formula; system; theory; remark; silicon partial atomic charge (IAO scheme, ground state) [e]
crystalline Si(001) with a nitrided SiO2 overlayer; "Si atom (bonded to 3 Si at 2.37 to 2.41 Å; 0.0 Å from the defect's centre; 1.0 Å into the Si from the interface) at a Si dangling bond (backed by three Si) (charge -1; 1.0 Å into the Si from the interface) in a stack"; HSE; one small model of the interface; -0.30
Si3N4 on Si(001); "Si atom (bonded to 1 O at 1.64 Å, 2 N at 1.71 to 1.76 Å and 1 Si at 2.40 Å; bonded to the added O; 0.5 Å into the amorphous Si3N4 from the interface) at an N dangling bond (backed by two Si) with O in place of the N (charge 0; 0.6 Å into the amorphous Si3N4 from the interface) in a stack"; HSE; one small model of the interface; 1.23
SiO2 on Si0.75Ge0.25(001) strained to Si; "Si atom (bonded to 4 O at 1.61 to 1.62 Å; 5.9 Å into the amorphous SiO2 from the interface) in a stack"; HSE; "one small model of the interface; the alloy is an ordered stand-in"; 1.85
SiO2 on the polar planes of SiC (4H polytype, model 4); "Si atom (bonded to 4 C at 1.78 to 1.92 Å; 1.8 Å from the defect's centre; 1.4 Å into the 4H-SiC from the interface at the C face (000-1) of 4H-SiC) at a C dangling bond (backed by three Si) (charge -1; 0.9 Å into the 4H-SiC from the interface at the C face (000-1) of 4H-SiC) in a stack"; HSE; one small model of the interface; 1.05